Calculated properties

Crystal, Space group, Case, Theory, Remark, Quadrupole interaction constant eQV_zz/h for zirconium-91 [MHz]
monoclinic ZrO2, -, "nearest-neighbor F_O–V_O pair, charge 0, spin 1/2, on the O site with 4 Zr at a mean 2.21 Å and the O site with 3 Zr at a mean 2.09 Å, about C1 symmetry, nucleus: Zr with 6 O at 2.06 to 2.26 Å, 3.34 Å from the atom with the most spin", PBEsol on HSE06 geometries, not checked against measurements, -33.3
HfZrO4, Pc, "Sb_Hf center, polar orthorhombic phase, Hf and Zr in alternate (001) planes, charge -2, spin 1/2, about C1 symmetry, nucleus: Zr with 7 O at 2.13 to 2.35 Å, with the most spin", PBEsol on HSE06 geometries, "not checked against measurements; this charge is never the stable one; a lower, rearranged state exists; the sign means little, as η is near 1", -24.6